DFT results

Calculations on orthorhombic Ca1 P2 Sr1 Zn1 (No. 36) with hybrid DFT (HSE06) yield a calculated band gap of 1.6 eV.
Calculations on triclinic O8 P2 Zn3 (No. 2) with hybrid DFT (HSE06) yield a calculated band gap of 5.2 eV.
With HISS+SOC, we obtain for rhombohedral S3 Se1 W2 (No. 160) (R3m configuration, 5% heteroatomic pairs) a calculated band gap of 1.3 eV.
Calculations on hexagonal Ag3 Ga2 Sr1 (No. 191) with rMS-RPBEl yield a calculated band gap of 0.0 eV.
With v2-sregTM, we obtain for cubic Ba2 Fe1 O6 Ru1 (No. 225) (uniaxial strain ε = +0.75% along [111]) a calculated band gap of 0.0 eV.
With TPSSh, we obtain for trigonal Cd3 S6 Te2 Zn5 (No. 156) ((0001) plane strained biaxially by +1.6%) a calculated band gap of 1.1 eV.
With hybrid DFT (HSE06), we obtain for orthorhombic Pb5 S1 Se2 Te2 (No. 44) (uniaxial strain ε = +1% along [010]) a calculated band gap of 0.8 eV.
With vdW-DF3-opt1, we obtain for Ag3CuSe2 (R32) a calculated band gap of 0.0 eV.